Relaxed structures from a DFT study of Al substituting for Ti at the Σ5 (310)[001] symmetric tilt grain boundary in rock-salt TiN

They can include metastable forms and reference structures, such as a clean host or a free molecule. Learned potentials proposed many of the starting structures, and made any amorphous part.

A slab (AlN76Ti75), relaxed in r2SCAN with the first 16 atoms held:
152
Lattice="4.2322 6.6917 0 -4.2322 6.6917 0 0 0 38.44" pbc="T T F"
N 0.003 0.915 18.042
N 0.003 7.607 18.042
Ti -2.112 7.458 18.194
Ti 2.12 7.458 18.194
Ti 0.003 2.938 18.519
Ti 0.003 9.629 18.519
N -2.112 9.674 18.563
N 2.12 9.674 18.563
Ti 0.003 6.246 19.917
N -2.112 6.303 19.872
N 2.12 6.303 19.872
Ti 0.003 12.938 19.917
Ti -2.112 4.098 20.27
Ti 2.12 4.098 20.27
N 0.003 4.231 20.405
N 0.003 10.923 20.405
N -2.112 7.209 6.503
N 2.12 7.209 6.503
Ti 0.004 0.578 6.67
Ti 0.004 7.27 6.67
N 0.004 2.42 7.161
N 0.004 9.112 7.161
Ti -2.112 9.07 7.354
Ti 2.12 9.07 7.354
N -2.112 4.353 7.852
N 2.12 4.353 7.852
Ti 0.004 4.271 7.984
Ti 0.004 10.963 7.984
Ti -2.112 6.271 8.377
Ti 2.12 6.271 8.377
N 0.004 6.381 8.447
N 0.004 13.073 8.447
Ti 0.004 1.691 9.227
N -2.112 8.392 9.198
Ti 0.004 8.383 9.227
N 2.12 8.392 9.198
N 0.004 3.714 9.877
N 0.004 10.406 9.877
Ti -2.112 3.738 9.96
Ti 2.12 3.738 9.96
N -2.112 5.734 10.5
N 2.12 5.734 10.499
Ti 0.004 5.761 10.462
Ti 0.004 12.453 10.462
N 0.004 1.031 11.226
Ti -2.112 7.707 11.182
N 0.004 7.722 11.226
Ti 2.12 7.707 11.182
Ti 0.004 3.052 11.861
N -2.112 9.725 11.892
Ti 0.004 9.744 11.861
N 2.12 9.725 11.892
Ti -2.112 5.047 12.545
Ti 2.12 5.047 12.545
N 0.004 5.051 12.533
N 0.004 11.743 12.533
Ti 0.004 0.353 13.23
Ti 0.004 7.045 13.23
N -2.112 7.07 13.181
N 2.12 7.07 13.181
N 0.004 2.365 13.887
Ti -2.112 9.084 13.857
N 0.004 9.057 13.887
Ti 2.12 9.083 13.857
Ti 0.004 4.34 14.578
N -2.112 4.372 14.557
N 2.12 4.373 14.557
Ti 0.004 11.032 14.578
Ti -2.112 6.412 15.169
N 0.004 6.389 15.192
Ti 2.12 6.412 15.169
N 0.004 13.081 15.192
Ti 0.004 1.704 15.905
N -2.112 8.39 15.916
Ti 0.004 8.396 15.905
N 2.12 8.39 15.916
Ti -2.112 3.71 16.631
N 0.004 3.702 16.632
Ti 2.12 3.71 16.632
N 0.003 10.393 16.632
N -2.112 5.727 17.108
N 2.12 5.727 17.108
Ti 0.004 5.763 17.062
Ti 0.003 12.455 17.062
N -2.114 9.034 21.326
N 2.118 9.034 21.324
Ti 0.001 2.38 21.373
Ti 0.003 9.071 21.373
N 0.002 0.318 21.803
Ti -2.114 7.026 21.804
N 0.001 7.01 21.803
Ti 2.118 7.024 21.809
N -2.115 5.003 22.517
Ti -0.001 5.006 22.523
N 2.117 5.003 22.515
Ti 0.003 11.698 22.523
N 0 3.003 23.245
N 0.002 9.694 23.245
Ti -2.115 9.715 23.271
Ti 2.117 9.71 23.269
Ti 0.002 0.95 23.853
Ti -0.002 7.642 23.853
N -2.116 7.675 23.88
N 2.116 7.675 23.876
N 0 5.668 24.549
N -0.001 12.36 24.549
Ti -2.116 5.693 24.572
Ti 2.116 5.697 24.579
Ti 0 3.656 25.214
N 2.115 3.677 25.243
Ti -0.001 10.348 25.214
N -2.117 3.679 25.252
N -0.002 1.662 25.904
Ti -2.117 8.348 25.896
Ti 2.115 8.342 25.881
N 0 8.354 25.904
N -2.118 6.333 26.541
N 2.115 6.332 26.547
Ti 0 6.359 26.58
Ti -0.003 13.05 26.579
N 0.003 4.331 27.207
Ti 2.114 4.311 27.225
N -0.007 11.022 27.207
Ti -2.118 4.313 27.256
N -2.118 9.039 27.934
N 2.114 9.03 27.948
Ti -0.014 2.374 27.981
Ti 0.01 9.066 27.981
Ti -2.118 7.044 28.476
Ti 2.114 7.025 28.478
N 0.003 0.323 28.558
N -0.008 7.015 28.558
N -2.119 4.999 29.243
Ti -0.008 4.977 29.188
N 2.114 5.016 29.249
Ti 0.003 11.669 29.188
N -0.01 2.99 30
Ti -2.119 9.614 30.042
N 0.004 9.681 30
Ti 2.113 9.557 30.112
Ti 0.033 0.896 30.441
Ti -0.039 7.587 30.441
N 2.113 7.573 30.607
N -2.119 7.666 30.598
Ti -2.119 5.69 31.072
Al 2.114 5.689 31.084
N 0.027 5.728 31.23
N -0.033 12.42 31.23
Ti 0.011 3.909 31.764
Ti -0.018 10.601 31.764
N -2.119 3.843 31.939
N 2.113 3.932 31.914

A slab (AlN76Ti75), relaxed in r2SCAN with the first 16 atoms held:
152
Lattice="4.2322 6.6917 0 -4.2322 6.6917 0 0 0 38.44" pbc="T T F"
N 0.003 0.915 18.042
N 0.003 7.607 18.042
Ti -2.112 7.458 18.194
Ti 2.12 7.458 18.194
Ti 0.003 2.938 18.519
Ti 0.003 9.629 18.519
N -2.112 9.674 18.563
N 2.12 9.674 18.563
Ti 0.003 6.246 19.917
N -2.112 6.303 19.872
N 2.12 6.303 19.872
Ti 0.003 12.938 19.917
Ti -2.112 4.098 20.27
Ti 2.12 4.098 20.27
N 0.003 4.231 20.405
N 0.003 10.923 20.405
N -2.112 7.207 6.502
N 2.12 7.207 6.502
Ti 0.004 0.577 6.668
Ti 0.004 7.269 6.668
N 0.004 2.419 7.159
N 0.004 9.11 7.159
Ti -2.112 9.069 7.353
Ti 2.12 9.069 7.353
N -2.112 4.351 7.851
N 2.12 4.352 7.851
Ti 0.004 4.27 7.983
Ti 0.004 10.962 7.983
Ti -2.112 6.27 8.375
Ti 2.12 6.27 8.375
N 0.004 6.38 8.445
N 0.004 13.071 8.445
Ti 0.004 1.69 9.226
N -2.112 8.39 9.197
Ti 0.004 8.381 9.226
N 2.12 8.39 9.197
N 0.004 3.712 9.876
N 0.004 10.404 9.876
Ti -2.112 3.736 9.96
Ti 2.12 3.736 9.96
N -2.112 5.732 10.498
N 2.12 5.732 10.498
Ti 0.004 5.76 10.46
Ti 0.004 12.452 10.46
N 0.004 1.029 11.225
Ti -2.112 7.705 11.181
N 0.004 7.721 11.225
Ti 2.12 7.705 11.181
Ti 0.004 3.051 11.861
N -2.112 9.724 11.891
Ti 0.004 9.743 11.861
N 2.12 9.724 11.891
Ti -2.112 5.046 12.544
N 0.004 5.049 12.532
Ti 2.12 5.046 12.544
N 0.004 11.741 12.532
Ti 0.004 0.351 13.23
Ti 0.004 7.043 13.23
N -2.112 7.068 13.181
N 2.12 7.068 13.181
N 0.004 2.364 13.886
Ti -2.112 9.082 13.856
N 0.004 9.056 13.886
Ti 2.12 9.082 13.856
Ti 0.004 4.339 14.578
N -2.112 4.371 14.557
N 2.12 4.371 14.557
Ti 0.004 11.03 14.578
Ti -2.112 6.411 15.168
N 0.004 6.388 15.192
Ti 2.12 6.411 15.168
N 0.004 13.08 15.192
Ti 0.004 1.703 15.905
N -2.112 8.389 15.916
Ti 0.004 8.395 15.904
N 2.12 8.389 15.916
Ti -2.112 3.709 16.633
N 0.004 3.701 16.632
Ti 2.12 3.709 16.633
N 0.004 10.393 16.632
N -2.112 5.726 17.108
N 2.12 5.726 17.108
Ti 0.004 5.763 17.062
Ti 0.004 12.454 17.062
N -2.114 9.035 21.326
N 2.118 9.035 21.325
Ti 0.002 2.381 21.377
Ti 0.002 9.072 21.377
N 0.001 0.32 21.805
Ti -2.114 7.023 21.807
N 0.003 7.012 21.805
Ti 2.118 7.026 21.803
N -2.115 5.005 22.515
Ti 0.005 5.011 22.525
N 2.118 5.005 22.515
Ti -0.002 11.703 22.525
N 0.001 3.006 23.244
N 0.001 9.697 23.244
Ti -2.115 9.712 23.274
Ti 2.117 9.72 23.268
Ti -0.002 0.955 23.86
Ti 0.004 7.647 23.859
N -2.115 7.677 23.876
N 2.117 7.678 23.881
Ti -2.116 5.7 24.581
N 0 5.672 24.55
Ti 2.117 5.692 24.579
N 0.001 12.364 24.55
Ti 0.004 3.66 25.202
Ti -0.004 10.352 25.202
N -2.116 3.683 25.255
N 2.116 3.681 25.257
N 0.003 1.664 25.902
Ti -2.116 8.351 25.885
N -0.003 8.355 25.902
Ti 2.116 8.357 25.904
N -2.117 6.343 26.545
N 2.116 6.338 26.545
Ti -0.005 6.355 26.581
Ti 0.003 13.047 26.581
Ti -2.117 4.322 27.246
N -0.002 4.335 27.206
N 0.001 11.026 27.206
Ti 2.115 4.313 27.258
N 2.115 9.042 27.94
Ti -0.014 2.371 27.959
N -2.117 9.054 27.987
Ti 0.012 9.063 27.959
Ti 2.115 7.044 28.475
Ti -2.117 7.053 28.475
N -0.006 0.326 28.554
N 0.003 7.018 28.554
N -2.117 5.001 29.239
Ti -0.008 4.999 29.207
N 2.115 4.97 29.236
Ti 0.005 11.691 29.207
N 0.064 2.99 29.982
Ti 2.115 9.578 30.041
N -0.067 9.681 29.982
Al -2.117 9.579 30.119
Ti -0.012 0.869 30.448
Ti 0.009 7.56 30.448
N -2.118 7.691 30.553
N 2.115 7.658 30.576
Ti -2.118 5.683 31.084
Ti 2.114 5.668 31.069
N -0.003 5.727 31.275
N 0 12.419 31.275
Ti -0.007 3.883 31.756
Ti 0.004 10.574 31.757
N -2.118 3.821 31.92
N 2.114 3.783 31.887

A slab (AlN76Ti75), relaxed in r2SCAN with the first 16 atoms held:
152
Lattice="4.2322 6.6917 0 -4.2322 6.6917 0 0 0 38.44" pbc="T T F"
N 0.003 0.915 18.042
N 0.003 7.607 18.042
Ti -2.112 7.458 18.194
Ti 2.12 7.458 18.194
Ti 0.003 2.938 18.519
Ti 0.003 9.629 18.519
N -2.112 9.674 18.563
N 2.12 9.674 18.563
Ti 0.003 6.246 19.917
N -2.112 6.303 19.872
N 2.12 6.303 19.872
Ti 0.003 12.938 19.917
Ti -2.112 4.098 20.27
Ti 2.12 4.098 20.27
N 0.003 4.231 20.405
N 0.003 10.923 20.405
N -2.112 7.202 6.503
N 2.12 7.202 6.502
Ti 0.004 0.571 6.669
Ti 0.004 7.263 6.669
N 0.004 2.413 7.159
N 0.004 9.105 7.159
Ti -2.112 9.063 7.353
Ti 2.12 9.063 7.353
N -2.112 4.346 7.852
N 2.12 4.346 7.852
Ti 0.004 4.264 7.983
Ti 0.004 10.956 7.983
Ti -2.112 6.264 8.376
Ti 2.12 6.264 8.376
N 0.004 6.374 8.446
N 0.004 13.066 8.446
Ti 0.004 1.685 9.226
N -2.112 8.385 9.197
Ti 0.004 8.376 9.226
N 2.12 8.385 9.197
N 0.004 3.708 9.876
N 0.004 10.399 9.876
Ti -2.112 3.732 9.96
Ti 2.12 3.732 9.96
N -2.112 5.728 10.499
N 2.12 5.728 10.499
Ti 0.004 5.755 10.461
Ti 0.004 12.447 10.461
N 0.004 1.025 11.226
Ti -2.113 7.701 11.182
N 0.004 7.717 11.226
Ti 2.12 7.701 11.182
Ti 0.004 3.047 11.861
N -2.112 9.72 11.891
Ti 0.004 9.739 11.861
N 2.12 9.72 11.891
Ti -2.113 5.042 12.544
N 0.004 5.046 12.532
Ti 2.12 5.042 12.544
N 0.004 11.738 12.533
Ti 0.004 0.348 13.23
Ti 0.004 7.04 13.23
N -2.113 7.065 13.181
N 2.12 7.065 13.181
N 0.004 2.361 13.887
Ti -2.113 9.079 13.856
N 0.004 9.053 13.887
Ti 2.12 9.079 13.856
Ti 0.004 4.336 14.578
N -2.112 4.369 14.557
N 2.12 4.369 14.557
Ti 0.004 11.028 14.579
Ti -2.112 6.409 15.169
N 0.004 6.386 15.192
Ti 2.12 6.409 15.169
N 0.004 13.078 15.193
Ti 0.004 1.701 15.905
N -2.113 8.387 15.917
Ti 0.003 8.393 15.905
N 2.12 8.387 15.917
Ti -2.113 3.708 16.632
N 0.004 3.7 16.632
Ti 2.12 3.708 16.633
N 0.004 10.392 16.632
N -2.112 5.726 17.108
N 2.12 5.726 17.108
Ti 0.004 5.762 17.063
Ti 0.003 12.454 17.063
N -2.115 9.034 21.324
N 2.121 9.034 21.324
Ti 0.003 2.381 21.374
Ti 0.003 9.072 21.377
N 0.003 0.321 21.806
Ti -2.114 7.025 21.805
N 0.003 7.011 21.805
Ti 2.12 7.025 21.805
N -2.114 5.004 22.515
Ti 0.003 5.01 22.523
N 2.119 5.004 22.515
Ti 0.003 11.702 22.529
N 0.003 3.007 23.245
N 0.003 9.697 23.244
Ti -2.109 9.714 23.267
Ti 2.114 9.714 23.267
Ti 0.002 0.956 23.861
Ti 0.002 7.646 23.857
N -2.112 7.679 23.881
N 2.117 7.679 23.881
N 0.002 5.671 24.545
Ti -2.113 5.696 24.575
Ti 2.118 5.696 24.575
N 0.002 12.363 24.553
Ti 0.002 3.658 25.225
Ti 0.002 10.353 25.198
N -2.115 3.681 25.255
N 2.119 3.681 25.255
N 0.002 1.659 25.895
Ti -2.11 8.35 25.9
N 0.002 8.355 25.902
Ti 2.114 8.35 25.9
N -2.114 6.338 26.542
N 2.118 6.338 26.542
Ti 0.002 6.345 26.579
Ti 0.002 13.051 26.585
N 0.002 4.329 27.204
N 0.002 11.025 27.215
Ti -2.113 4.326 27.254
Ti 2.117 4.326 27.254
Ti 0.002 2.369 27.933
N -2.125 9.037 27.939
N 2.128 9.037 27.939
Ti 0.002 9.063 27.982
Ti -2.112 7.04 28.478
Ti 2.115 7.04 28.479
N 0.002 0.324 28.564
N 0.002 7.018 28.562
N -2.116 5.003 29.237
Ti 0.002 4.988 29.176
N 2.119 5.003 29.237
Ti 0.002 11.679 29.229
N 0.002 2.99 30.023
N 0.002 9.68 30.012
Ti -2.086 9.584 30.057
Ti 2.089 9.584 30.056
Ti 0.002 0.888 30.449
Ti 0.001 7.574 30.451
N -2.105 7.656 30.584
N 2.108 7.656 30.584
Ti -2.123 5.684 31.077
Ti 2.126 5.684 31.077
N 0.001 5.72 31.257
N 0.002 12.407 31.302
Al 0.001 3.906 31.744
Ti 0.002 10.57 31.795
N -2.026 3.824 31.893
N 2.029 3.824 31.893

A slab (AlN76Ti75), relaxed in r2SCAN with the first 16 atoms held:
152
Lattice="4.2322 6.6917 0 -4.2322 6.6917 0 0 0 38.44" pbc="T T F"
N 0.003 0.915 18.042
N 0.003 7.607 18.042
Ti -2.112 7.458 18.194
Ti 2.12 7.458 18.194
Ti 0.003 2.938 18.519
Ti 0.003 9.629 18.519
N -2.112 9.674 18.563
N 2.12 9.674 18.563
Ti 0.003 6.246 19.917
N -2.112 6.303 19.872
N 2.12 6.303 19.872
Ti 0.003 12.938 19.917
Ti -2.112 4.098 20.27
Ti 2.12 4.098 20.27
N 0.003 4.231 20.405
N 0.003 10.923 20.405
N -2.113 7.203 6.504
N 2.12 7.203 6.504
Ti 0.003 0.573 6.67
Ti 0.003 7.264 6.67
N 0.003 2.415 7.161
N 0.004 9.106 7.161
Ti -2.113 9.065 7.354
Ti 2.12 9.065 7.354
N -2.113 4.347 7.852
N 2.12 4.347 7.852
Ti 0.004 4.266 7.984
Ti 0.003 10.958 7.984
Ti -2.113 6.266 8.377
Ti 2.119 6.266 8.377
N 0.004 6.376 8.447
N 0.004 13.068 8.447
Ti 0.003 1.686 9.227
N -2.113 8.387 9.198
Ti 0.004 8.378 9.227
N 2.12 8.386 9.198
N 0.004 3.709 9.877
N 0.004 10.401 9.877
Ti -2.113 3.733 9.96
Ti 2.12 3.733 9.96
N -2.113 5.729 10.499
N 2.12 5.729 10.499
Ti 0.003 5.757 10.462
Ti 0.003 12.448 10.462
N 0.004 1.026 11.226
Ti -2.113 7.702 11.182
N 0.004 7.718 11.226
Ti 2.12 7.702 11.182
Ti 0.004 3.048 11.862
N -2.113 9.721 11.892
Ti 0.003 9.74 11.862
N 2.12 9.721 11.892
Ti -2.113 5.043 12.545
N 0.003 5.047 12.533
Ti 2.12 5.043 12.545
N 0.004 11.739 12.533
Ti 0.003 0.349 13.231
Ti 0.003 7.041 13.231
N -2.113 7.066 13.182
N 2.12 7.066 13.182
N 0.004 2.362 13.887
Ti -2.113 9.08 13.857
N 0.004 9.054 13.887
Ti 2.12 9.08 13.857
Ti 0.004 4.337 14.578
N -2.113 4.369 14.557
N 2.12 4.37 14.557
Ti 0.003 11.029 14.578
Ti -2.112 6.409 15.169
N 0.003 6.387 15.193
Ti 2.119 6.409 15.169
N 0.004 13.079 15.193
Ti 0.003 1.702 15.905
N -2.113 8.387 15.917
Ti 0.003 8.394 15.905
N 2.12 8.387 15.917
Ti -2.113 3.708 16.633
N 0.004 3.7 16.632
Ti 2.12 3.708 16.633
N 0.004 10.392 16.632
N -2.113 5.726 17.108
N 2.12 5.726 17.109
Ti 0.004 5.762 17.063
Ti 0.003 12.453 17.063
N -2.113 9.034 21.325
N 2.118 9.034 21.325
Ti 0.003 2.381 21.378
Ti 0.003 9.073 21.376
N 0.003 0.322 21.804
Ti -2.11 7.023 21.803
N 0.003 7.012 21.803
Ti 2.115 7.023 21.803
N -2.113 5.005 22.518
Ti 0.002 5.013 22.529
N 2.118 5.005 22.518
Ti 0.003 11.703 22.528
N 0.002 3.009 23.243
N 0.002 9.698 23.245
Ti -2.116 9.715 23.268
Ti 2.12 9.715 23.268
Ti 0.002 0.961 23.864
Ti 0.002 7.647 23.851
N -2.113 7.682 23.88
N 2.117 7.682 23.88
N 0.002 5.671 24.549
N 0.002 12.359 24.536
Ti -2.119 5.708 24.586
Ti 2.123 5.708 24.586
Ti 0.002 3.654 25.201
Ti 0.002 10.346 25.214
N -2.113 3.686 25.254
N 2.116 3.686 25.254
N 0.002 1.665 25.908
Ti -2.111 8.35 25.896
N 0.002 8.353 25.906
Ti 2.115 8.35 25.896
N -2.118 6.336 26.546
N 2.121 6.336 26.546
Ti 0.001 6.356 26.582
Ti 0.001 13.04 26.551
N 0.001 4.338 27.21
N 0.001 11.037 27.2
Ti -2.101 4.323 27.256
Ti 2.104 4.323 27.256
N -2.113 9.039 27.935
N 2.115 9.039 27.935
Ti 0.001 2.387 27.954
Ti 0.001 9.087 27.982
Ti -2.128 7.041 28.464
Ti 2.131 7.041 28.464
N 0.001 0.334 28.576
N 0.001 7.026 28.571
N -2.107 5.007 29.235
Ti 0.001 4.988 29.239
N 2.109 5.007 29.235
Ti 0.001 11.659 29.197
N 0.001 2.904 30.022
Ti -2.074 9.599 30.05
Ti 2.076 9.599 30.05
N 0.001 9.677 30.007
Al 0.001 0.887 30.423
Ti 0.001 7.595 30.456
N -2.199 7.669 30.557
N 2.201 7.669 30.557
Ti -2.065 5.694 31.074
Ti 2.067 5.694 31.074
N 0.001 12.486 31.208
N 0.001 5.773 31.311
Ti 0.001 3.899 31.757
Ti 0.001 10.639 31.765
N -2.134 3.854 31.933
N 2.136 3.854 31.933
